* W(110) (clean surface), bis(ethylcyclopentadienyl)ruthenium adsorbed on a full inhibitor layer of trimethoxy(propyl)silane (bound by Si(nPr)(OMe)3 → SiC5H13O2* + CH2O* + ½ H2; 2.0 per nm²), less one molecule per cell,, A = 1.48 nm² per cell: optB88-vdW//r²SCAN+rVV10 (remark: not checked against measurements; the reference layer relaxed to a lower form) molecular adsorption energy (negative if bound) -1.68 eV
* amorphous SiO2 with 4.1 OH per nm², pentakis(dimethylamido)tantalum adsorbed on a full inhibitor layer of bis(dimethylamino)dimethylsilane (bound by SiMe2(NMe2)2 + H* → SiC4H12N* + C2H7N; 2.1 per nm²), less one molecule per cell,, 1.45 nm² cell: optB88-vdW//r²SCAN+rVV10 (remark: not checked against measurements; one patch of a glass that a learned potential made; the reference layer relaxed to a lower form; the slab has a lower form) molecular adsorption energy (negative if bound) -1.21 eV
* a-Si3N4 with 4.3 NH2/nm² and 4.3 NH/nm², (cyclopentadienyl)trimethoxohafnium adsorbed on a full inhibitor layer of acetylacetone (enol) (bound by Hacac + NH2* → C5H7O2* + NH3; 3.4 per nm²), A = 1.16 nm² per cell: r²SCAN+rVV10 (remark: not checked against measurements; one patch of a glass that a learned potential made; the slab has a lower form) molecular adsorption energy (negative if bound) -0.87 eV